First-principles data

polar Pca2₁ phase of Hf₀.₅Zr₀.₅O₂ with 6.25 cat.% Ta and N on 3.12% of anion sites, stress-free, one quasi-random Hf15Zr15Ta2O62N2 cell, uniform polarization reversal with the polar and spacer layers swapping roles
functional: PBEsol
remark: not checked against measurements; another path to the same state is lower
switching barrier: 94.9 meV per formula unit

Y-doped wurtzite GaN with Y on 8.33% of cation sites, (0001) film at +3% biaxial strain, one quasi-random Ga44Y4N48 cell, lowest unconstrained path found for polarization reversal in 48 formula units
functional: r2SCAN+rVV10
remark: not checked against measurements
switching barrier: 87.0 meV per formula unit

Pca2₁ HfO₂ with 6.25% Ti on the cation sites, stress-free, one quasi-random Hf30Ti2O64 cell, uniform polarization reversal with oxygen crossing the cation planes, through Pbcm
functional: PBEsol
remark: not checked against measurements
switching barrier: 153.3 meV per formula unit
energy of the reversed state relative to the start, with the dopants left in place: 0.1 meV per formula unit
spontaneous polarization (half the charge switched along c): 68.3 μC/cm²

Pca2₁ ZrO₂ with 6.25% Sn on the cation sites, stress-free, one quasi-random Zr30Sn2O64 cell, uniform polarization reversal with oxygen crossing the cation planes, through Pbcm
functional: r2SCAN
remark: not checked against measurements
switching barrier: 143.6 meV per formula unit
energy of the reversed state relative to the start, with the dopants left in place: 0.2 meV per formula unit
spontaneous polarization (half the charge switched along c): 70.8 μC/cm²

Hf₀.₅Zr₀.₅O₂ in the polar orthorhombic Pca2_1 structure with Y replacing 3.12% and Sc replacing 3.12% of the cations, charge-balanced by vacancies on 1.56% of the O sites, stress-free, one quasi-random Hf15Zr15YScO63 cell, uniform polarization reversal through the tetragonal structure
functional: r2SCAN+rVV10
remark: not checked against measurements
switching barrier: 47.1 meV per formula unit
energy of the reversed state relative to the start, with the dopants left in place: 9.8 meV per formula unit
spontaneous polarization (half the charge switched along c): 49.6 μC/cm²

wurtzite GaN with Zn on 8.33% of the cation sites and Ta on 4.17% of the cation sites, stress-free, one quasi-random Ga42Zn4Ta2N48 cell, lowest unconstrained path found for polarization reversal in 48 formula units
functional: r2SCAN
remark: not checked against measurements
switching barrier: 108.2 meV per formula unit

Lu-doped wurtzite AlN with Lu on 33.3% of cation sites, (0001) film at -3% biaxial strain, one quasi-random Al32Lu16N48 cell, uniform polarization reversal through the layered hexagonal structure
functional: HSE06 on r2SCAN+rVV10 geometries
remark: not checked against measurements
switching barrier: 532.1 meV per formula unit

polar Pca2₁ phase of ZrO₂ with 3.12 cat.% Mg and compensating vacancies on 1.56% of O sites, (001) film at 0% biaxial strain, one quasi-random Zr31MgO63 cell, uniform polarization reversal with the polar and spacer layers swapping roles
functional: r2SCAN
remark: not checked against measurements
switching barrier: 38.2 meV per formula unit
energy of the reversed state relative to the start, with the dopants left in place: 18.2 meV per formula unit
spontaneous polarization (half the charge switched along c): 47.5 μC/cm²

wurtzite-type AlN with magnesium substituted on 8.33% and titanium on 8.33% of the cation sites, stress-free, one quasi-random Al40Mg4Ti4N48 cell, uniform polarization reversal through the layered hexagonal structure
functional: PBEsol
remark: not checked against measurements
switching barrier: 116.4 meV per formula unit
energy of the reversed state relative to the start, with the dopants left in place: 5.4 meV per formula unit
spontaneous polarization (half the charge switched along c): 127.8 μC/cm²

Pca2₁ Hf₀.₅Zr₀.₅O₂ with 6.25% Si on the cation sites, (111) film at -2% biaxial strain, one quasi-random Hf15Zr15Si2O64 cell, uniform polarization reversal through the tetragonal structure
functional: HSE06 on r2SCAN+rVV10 geometries
remark: not checked against measurements; the path passes a structure below both polar states; the tetragonal structure is distorted
switching barrier: 4.3 meV per formula unit

Gd,Ta-codoped polar orthorhombic ZrO₂ (Pca2₁) with 3.12% Gd and 3.12% Ta on the cation sites, stress-free, one quasi-random Zr30GdTaO64 cell, uniform polarization reversal with the polar and spacer layers swapping roles
functional: PBEsol
remark: not checked against measurements; another path to the same state is lower
switching barrier: 100.5 meV per formula unit

Sc-doped wurtzite GaN with Sc on 8.33% of cation sites, stress-free, one quasi-random Ga44Sc4N48 cell, lowest unconstrained path found for polarization reversal in 48 formula units
functional: r2SCAN
remark: not checked against measurements
switching barrier: 103.1 meV per formula unit

wurtzite Al0.67Sc0.33N with La on 8.33% of the cation sites, (0001) film at -1% biaxial strain, one quasi-random Al28Sc16La4N48 cell, uniform polarization reversal through the layered hexagonal structure
functional: r2SCAN+rVV10
remark: not checked against measurements
switching barrier: 368.4 meV per formula unit
energy of the reversed state relative to the start, with the dopants left in place: 11.8 meV per formula unit
spontaneous polarization (half the charge switched along c): 110.3 μC/cm²

polar Pca2₁ phase of HfO₂ with 6.25 cat.% Nd and compensating vacancies on 1.56% of O sites, stress-free, one quasi-random Hf30Nd2O63 cell, lowest unconstrained path found for polarization reversal in 32 formula units
functional: r2SCAN+rVV10
remark: not checked against measurements
switching barrier: 46.5 meV per formula unit

polar Pca2₁ phase of HfO₂ with 18.8 cat.% Sc and compensating vacancies on 4.69% of O sites, stress-free, one quasi-random Hf26Sc6O61 cell, uniform polarization reversal with the polar and spacer layers swapping roles
functional: r2SCAN+rVV10
remark: not checked against measurements; the polar phase is strongly distorted; a more distorted form of the stress-free polar phase is lower
switching barrier: 47.9 meV per formula unit
energy of the reversed state relative to the start, with the dopants left in place: 46.2 meV per formula unit
spontaneous polarization (half the charge switched along c): 37.7 μC/cm²

polar Pca2₁ phase of HfO₂ with 6.25 cat.% Sc and compensating vacancies on 1.56% of O sites, (001) film at -3% biaxial strain, one quasi-random Hf30Sc2O63 cell, lowest unconstrained path found for polarization reversal in 32 formula units
functional: r2SCAN+rVV10
remark: not checked against measurements; the path passes a structure below both polar states
switching barrier: 26.3 meV per formula unit

Sc-doped wurtzite GaN with Sc on 41.7% of cation sites, stress-free, one quasi-random Ga28Sc20N48 cell, uniform polarization reversal through the layered hexagonal structure
functional: r2SCAN+rVV10
remark: not checked against measurements
switching barrier: 135.2 meV per formula unit
energy of the reversed state relative to the start, with the dopants left in place: -1.6 meV per formula unit

polar Pca2₁ phase of HfO₂ with 3.12 cat.% Sr and compensating vacancies on 1.56% of O sites, (111) film at +3% biaxial strain, one quasi-random Hf31SrO63 cell, lowest unconstrained path found for polarization reversal in 32 formula units
functional: PBEsol
remark: not checked against measurements; the path passes a structure below both polar states
switching barrier: 13.3 meV per formula unit

Pca2₁ ZrO₂ with 6.25% Ce on the cation sites, (111) film at 0% biaxial strain, one quasi-random Zr30Ce2O64 cell, uniform polarization reversal with the polar and spacer layers swapping roles
functional: HSE06 on r2SCAN+rVV10 geometries
remark: not checked against measurements
switching barrier: 31.3 meV per formula unit

In-doped wurtzite GaN with In on 33.3% of cation sites, stress-free, one quasi-random Ga32In16N48 cell, uniform polarization reversal through the layered hexagonal structure
functional: HSE06 on r2SCAN+rVV10 geometries
remark: not checked against measurements
switching barrier: 428.8 meV per formula unit

wurtzite GaN doped with 33.3% Sc on the cation sites, with the dopants aligned in continuous columns along the c axis, stress-free, Ga32Sc16N48 cell, lowest unconstrained path found for polarization reversal in 48 formula units
functional: PBEsol
remark: not checked against measurements
switching barrier: 85.3 meV per formula unit

Sc-doped wurtzite GaN with Sc on 12.5% of cation sites, stress-free, one quasi-random Ga42Sc6N48 cell, uniform polarization reversal through the layered hexagonal structure
functional: HSE06 on r2SCAN+rVV10 geometries
remark: not checked against measurements
switching barrier: 377.9 meV per formula unit

polar orthorhombic (Pca21) Hf0.5Zr0.5O2 with Ce on 6.25% of the cation sites, (111) film at 0% biaxial strain, one quasi-random Hf15Zr15Ce2O64 cell, lowest unconstrained path found for polarization reversal in 32 formula units
functional: r2SCAN
remark: not checked against measurements
switching barrier: 48.6 meV per formula unit

polar orthorhombic (Pca21) ZrO2 with Ce on 18.8% of the cation sites, stress-free, one quasi-random Zr26Ce6O64 cell, uniform polarization reversal with the polar and spacer layers swapping roles
functional: HSE06 on r2SCAN+rVV10 geometries
remark: not checked against measurements
switching barrier: 14.2 meV per formula unit

wurtzite Ga0.75Sc0.25N with Gd on 8.33% of the cation sites, stress-free, one quasi-random Ga32Sc12Gd4N48 cell, lowest unconstrained path found for polarization reversal in 48 formula units
functional: r2SCAN+rVV10
remark: not checked against measurements
switching barrier: 78.6 meV per formula unit

polar Pca2₁ phase of ZrO₂ with 3.12 cat.% Sr and compensating vacancies on 1.56% of O sites, (001) film at -1% biaxial strain, one quasi-random Zr31SrO63 cell, uniform polarization reversal through the tetragonal structure
functional: r2SCAN
remark: not checked against measurements
switching barrier: 39.6 meV per formula unit
energy of the reversed state relative to the start, with the dopants left in place: 27.2 meV per formula unit
spontaneous polarization (half the charge switched along c): 49.6 μC/cm²

Er-doped wurtzite GaN with Er on 33.3% of cation sites, stress-free, one quasi-random Ga32Er16N48 cell, uniform polarization reversal through the layered hexagonal structure
functional: PBEsol
remark: not checked against measurements
switching barrier: 227.2 meV per formula unit
energy of the reversed state relative to the start, with the dopants left in place: 1.1 meV per formula unit
spontaneous polarization (half the charge switched along c): 108.6 μC/cm²

Gd-doped wurtzite AlN with Gd on 16.7% of cation sites, (0001) film at -1% biaxial strain, one quasi-random Al40Gd8N48 cell, uniform polarization reversal through the layered hexagonal structure
functional: LDA
remark: not checked against measurements
switching barrier: 468.0 meV per formula unit
energy of the reversed state relative to the start, with the dopants left in place: 7.8 meV per formula unit

Gd-doped wurtzite AlN with Gd on 8.33% of cation sites, (0001) film at 0% biaxial strain, one quasi-random Al44Gd4N48 cell, uniform polarization reversal through the layered hexagonal structure
functional: r2SCAN
remark: not checked against measurements
switching barrier: 428.2 meV per formula unit
energy of the reversed state relative to the start, with the dopants left in place: 0.8 meV per formula unit

wurtzite AlN with Mg on 25% of the cation sites and Ta on 12.5% of the cation sites, (0001) film at +3% biaxial strain, one quasi-random Al30Mg12Ta6N48 cell, uniform polarization reversal through the layered hexagonal structure
functional: r2SCAN+rVV10
remark: not checked against measurements
switching barrier: 49.9 meV per formula unit
energy of the reversed state relative to the start, with the dopants left in place: -1.4 meV per formula unit
spontaneous polarization (half the charge switched along c): 102.1 μC/cm²

Ga-doped wurtzite Al₀.₈₃Sc₀.₁₇N with Ga on 50% of cation sites, stress-free, one quasi-random Ga24Al16Sc8N48 cell, uniform polarization reversal through the layered hexagonal structure
functional: r2SCAN
remark: not checked against measurements
switching barrier: 295.7 meV per formula unit
energy of the reversed state relative to the start, with the dopants left in place: 1.4 meV per formula unit

wurtzite AlN doped with La (16.7% of all cation sites), with the dopants restricted to alternating c-planes, stress-free, Al40La8N48 cell, lowest unconstrained path found for polarization reversal in 48 formula units
functional: r2SCAN
remark: not checked against measurements
switching barrier: 56.7 meV per formula unit